DFT results

Crystal & Space group & Case & Functional & Total energy per atom referenced to zero strain [meV per atom] & τ_shear [GPa] \\
\hline
SnSi3Ge6 & Cm & +1.12% shear strain between [010] and [100] & r2SCAN+rVV10 & 0.382 & 0.479 \\